Computed values

F6Ni2Pd (P4_2/mnm) was studied in r2SCAN+U, where its energy above hull equals 16 meV/atom and its density equals 5.16 g/cm³.
Ag4NiTeO6 (P-1) was studied in r2SCAN+U, where its site moments (Ni) equals 1.68 μB.